[HSE06] rhombohedral ZnAlAsS (R3m): theoretical band gap E_g = 2.27 eV